DFT-r2SCAN gives the (111) surface plane of orthorhombic Ca2ZrO4 (space group No. 55) an ionization energy of 5.04 eV. DFT-r2SCAN predicts that layered α-lithium aluminium oxide has a shear modulus G of 115 GPa and a Young's modulus (Y) of 278 GPa.